Crystal, Space group, System, Method, Result
ordered Zr0.75Ti0.25O2, "Amm2, orthorhombic", -1.5% uniaxial strain parallel to [100], SevenNet-l3i5 (machine-learned potential), E_strained − E_unstrained 0.962 meV/atom; longitudinal stress in uniaxial tension (+) or compression (−) -1.806 GPa
ordered In0.5Ga0.5N, "R3m, rhombohedral", +0.75% equibiaxial strain in (0001), GFN1-xTB (tight binding), E_strained − E_unstrained 0.891 meV/atom; average of the two in-plane principal stresses (tension taken as positive) 1.215 GPa
MgZn3O4, Cm, -1% uniaxial strain along [001], SevenNet-l3i5 (machine-learned potential), E_strained − E_unstrained 0.429 meV/atom; longitudinal stress in uniaxial tension (+) or compression (−) -1.103 GPa
TiAl, "P-6m2, hexagonal", -1% equibiaxial strain in (0001), PET-OMat-S (machine-learned potential), E_strained − E_unstrained 2.054 meV/atom; average of the two in-plane principal stresses (tension taken as positive) -2.016 GPa